DFT results

1. BeZn3Se4 (#121): vdW-DF3-opt2 volume 21 Å³ per atom
2. InP (indium phosphide), +1.8% [001]/[110] shear strain: TM energy relative to the unstrained cell 1.184 meV/atom, shear stress 0.762 GPa
3. CsSnS3 (#2): DFT-r2SCAN mean electronic relative permittivity 4.344, long-wavelength refractive index (mean over directions) 2.084
4. BeCdSn2P4 (#82): DFT-r2SCAN elastic constant C13 53.28 GPa, elastic constant C33 113.6 GPa, elastic constant C44 53.40 GPa, Poisson's ratio (Hill average) 0.259, longitudinal speed of sound in a polycrystal 5.348 km/s, transverse speed of sound in a polycrystal 3.050 km/s
5. SrSnS2 (Pm): MS1 mean electron effective mass 0.24 electron masses
6. Be2HgZnTe4 (#156): HISS+SOC (remark: without LO-TO splitting) highest zone-center phonon frequency 495 cm⁻¹
7. Sc4In2N (#139): MACE-MPA-0 (machine-learned potential) (remark: without LO-TO splitting) highest zone-center phonon frequency 404 cm⁻¹
8. Al2TeSe4 (#87): DFT-PBEsol volume 25 Å³ per atom
9. VTa (#129), in the VW lattice: DFT-r2SCAN theoretical band gap 0.0 eV
10. CaRh2Zn2B (P4/mmm): PBEsol+DMFT largest lasting moment of a d shell in the paramagnet 0.010 μB, largest instantaneous moment of a d shell 1.116 μB, mass enhancement of the quasiparticles 1.029
11. RbSbTe2 (R-3m): PET-OMat-S (machine-learned potential) elastic constant C44 15.61 GPa, Poisson's ratio (Hill average) 0.267, longitudinal speed of sound in a polycrystal 2.922 km/s, transverse speed of sound in a polycrystal 1.647 km/s, elastic Debye temperature 161.6 K
12. TiSiO4 (titanium orthosilicate) (#82), +3% biaxial strain parallel to (001), zero out-of-plane strain: MS-B86bl energy relative to the unstrained cell 24.71 meV/atom, mean in-plane stress, positive in tension 6.259 GPa